Computed values

* amorphous HfO2 surface with an OH density of 6.7 nm⁻², reaction C8H11O3Si* + H* → C8H12O3Si at a full inhibitor layer of trimethoxy(phenyl)silane (bound by SiPh(OMe)3 + H* → SiC8H11O2* + CH4O; 2.5 per nm²), 1.19 nm² cell: transition-state theory on optB88-vdW//r2SCAN+rVV10 (remark: r2SCAN+rVV10 missed its lab check on layers' densities and losses; one patch of a glass that a learned potential made; with estimated vibrations) Arrhenius activation energy of desorption of the gaseous product (250 °C) 1.49 eV, log10 of the rate constant of desorption of the gaseous product in s⁻¹ (250 °C) 5.9
* methylated amorphous SiO2 (a model of SiOCH), with 2.8 Si-CH3 and 1.4 OH per nm², carrying the product of O-H* + Ru(dmpd)2 → O-Ru(dmpd)* + Hdmpd, reaction Ru(dmpd)* + H2 → RuH* + Hdmpd, 1.45 nm² cell, gas at 10 Pa: transition-state theory on ωB97M-V//r2SCAN+rVV10 (remark: not checked against measurements; one patch of a glass that a learned potential made; the precursor's own reaction is doubtful; the slab may have a lower form) Arrhenius activation energy of desorption of the gaseous product (250 °C) 3.00 eV, log10 of the rate constant of desorption of the gaseous product in s⁻¹ (250 °C) -8.0